{"formula": "FrBS2", "sg": "R-3c", "xc": "r2SCAN+rVV10", "average atomic basin volume of francium from Bader analysis [Å³]": 44.2, "average atomic basin volume of boron from Bader analysis [Å³]": 4.9, "average atomic basin volume of sulfur from Bader analysis [Å³]": 36.8}
{"formula": "Ca3Pd7P4", "sg": "C2/m", "xc": "r2SCAN", "average atomic basin volume of calcium from Bader analysis [Å³]": 12.3, "average atomic basin volume of palladium from Bader analysis [Å³]": 18.2, "average atomic basin volume of phosphorus from Bader analysis [Å³]": 17.7}
{"formula": "KAg2SbS3", "sg": "P-1", "xc": "r2SCAN", "average atomic basin volume of potassium from Bader analysis [Å³]": 22.0, "average atomic basin volume of silver from Bader analysis [Å³]": 21.6, "average atomic basin volume of antimony from Bader analysis [Å³]": 23.0, "average atomic basin volume of sulfur from Bader analysis [Å³]": 29.0}
{"formula": "Rb2CuVTe4", "sg": "Fddd", "xc": "r2SCAN+rVV10", "average atomic basin volume of rubidium from Bader analysis [Å³]": 29.3, "average atomic basin volume of copper from Bader analysis [Å³]": 16.2, "average atomic basin volume of vanadium from Bader analysis [Å³]": 12.5, "average atomic basin volume of tellurium from Bader analysis [Å³]": 47.0}